Simulation summary

* bare Cu(111) surface relative to amorphous SiO2 with 4.1 OH nm⁻², initial uptake of (cyclopentadienyl)tris(dimethylamido)hafnium after the inhibitor butylphosphonic acid (100 Pa; a full layer wherever it stays), precursor pressure at the surface 10 Pa: transition-state theory on rev-vdW-DF2//r²SCAN+rVV10 (no better than guessing on published processes) (remark: this method missed its lab check on sticking probabilities; first steps on ideal surfaces, not a film's selectivity; one patch of a glass that a learned potential made; the limits are for a further step that takes 1 s or no time; the slab has a lower form; this approach missed its lab check on selectivity; uptake on Cu(111) is rough; uptake on SiO2 is rough) lower limit of log10 of the uptake rate on Cu(111) over that on SiO2 (150 °C) -36.4, lower limit of log10 of the uptake rate on Cu(111) over that on SiO2 (250 °C) -29.0, lower limit of log10 of the uptake rate on Cu(111) over that on SiO2 (350 °C) -23.9, upper limit of log10 of the uptake rate on Cu(111) over that on SiO2 (150 °C) 0.7, upper limit of log10 of the uptake rate on Cu(111) over that on SiO2 (250 °C) 1.0, upper limit of log10 of the uptake rate on Cu(111) over that on SiO2 (350 °C) 1.3